Computed values

Compound & Case & Theory & Remark & Shortest Ru-Rh contact [Å] & Minimum Ru-Ru distance [Å] & Bader partial charge on the Ru solute [e] & GB expansion along the plane normal, referenced to the clean GB [Å] \\
\hline
Ru at the Σ3 (112) symmetric tilt boundary with a [1-10] tilt axis in fcc rhodium & on Rh sites, solute coverage 5.65 atoms/nm² & r²SCAN & the solute's site lies off the boundary plane & 2.61 & 2.69 & 0.20 & -0.02 \\